Computed values

crystal	system	theory	remark	result
Fe at the Σ19 (116)[1-10] symmetric tilt grain boundary in bcc Mo	substituting for Mo 0.9 Å from the boundary plane, one solute atom per 0.61 nm²	DFT (r2SCAN)	this method missed its lab check	segregation energy from a substitutional site in bulk Mo (negative if bound) -0.84 eV
Ta at the coincidence interface of Mo(110) with two sheets of graphene	solute coverage of one atom per 1.12 nm², surface unit cells matched 16:22, relative rotation 6.2°, -0.1% and -2.6% strain on graphene	r2SCAN+rVV10	not checked against measurements; an idealized interface, with no sites tried inside the graphene	segregation energy from a substitutional site in bulk Mo (negative if bound) (most stable site) -0.16 eV